Calculated properties

With r²SCAN, we obtain for selenium at the tellurium position (next to 2 Re and 1 Sn) in Re3SnS4Te4 [R3m, No. 160] (sublattice concentration 1/16) a density of states within about 0.4 eV of the Fermi energy of 0.391 states/eV per atom.
Calculations on Au substituting for Si in BaSi2 [P6/mmm] (12.5% Au) with HISS yield a density of states within about 0.4 eV of the Fermi energy of 0.322 states/eV per atom.
Calculations on cadmium at the aluminum position (4-fold site) in LaAl [Cmcm, No. 63] (6.25% Cd doping) with r2SCAN-L yield a density of states within about 0.4 eV of the Fermi energy of 0.692 states/eV per atom.
Calculations on neutral interstitial gold in Y3Pt2Au3 [P31m, No. 157] (24-atom supercell) with r2SCAN+SOC yield a density of states within about 0.4 eV of the Fermi energy of 0.502 states/eV per atom.
Calculations on NbRh [Pmma] with HISS yield a density of states within about 0.4 eV of the Fermi energy of 0.665 states/eV per atom.
With GGA-PBEsol, we obtain for germanium at the cobalt position in Co3N [P6_322, No. 182] (sublattice concentration 1/18) a density of states within about 0.4 eV of the Fermi energy of 1.158 states/eV per atom, a spin polarization P close to the Fermi level of -36.90 %, a cell spin magnetic moment of 10.87 μB and a maximum atom-resolved spin moment of 0.939 μB.
Calculations on Ag2SnAsSe4 [P1, No. 1] with GGA-PBEsol yield a density of states within about 0.4 eV of the Fermi energy of 0.373 states/eV per atom.
Calculations on a neutral N interstitial in Mg9In2Al [P4/mmm] (48-atom cell) with HSE yield a density of states within about 0.4 eV of the Fermi energy of 0.355 states/eV per atom.